Calculated properties

crystal & case & method & remark & result \\
\hline
adsorbate-free Mo (110) facet & C atom (bonded to H and 2 C) of intact adsorbed HfCp2Me2, coverage 0.89 per nm² & PBEsol ΔSCF on r²SCAN+rVV10 geometries & its lab check passed, but had no case like this; partly dissociated, with a bond stretched by over 18%; at best metastable, as a reacted form is lower & core-level C 1s binding energy (from the Fermi level, calibrated to one measured line) 284.28 eV \\
α-cristobalite SiO2(101) slab with single (Q3) silanols at a coverage of 4.9 nm⁻² & C atom (in C6H14NSi; bonded to 2 H and 2 C; one of 2 alike) of the adsorbed product of the step O-H* + SiMe3(NC4H8) → O-SiMe2(NC4H8)* + CH4, coverage 0.61 per nm² & HSE06 ΔSCF on r²SCAN+rVV10 geometries & its lab check passed, but had no case like this; the product may have lower forms & core-level C 1s binding energy (from the vacuum level of the adsorbate-free surface, calibrated to one measured line) 290.45 eV \\